## water attack facilitated by H$_3$PO$_4$(aq) on the SiN_x model cluster Si(NH$_2$)$_2$F-N(SiH$_3$)$_2$ with rupture of the Si–N bond, with 3 extra explicit water molecules and 1 M etchant, via an associative route
LC-ωPBE-D3(BJ)/SMD//B3LYP-D4 results
remark: this method missed its lab check; the change with temperature is unreliable; probably overstates the barrier, as another protonated group would leave first; counts from a minimum that may not be reached; ωB97M-V's Si-N barriers are far below those from measured etch rates
log10 of the per-bond transition state theory rate in s⁻¹ at 80 °C in 1 M etchant: 6.7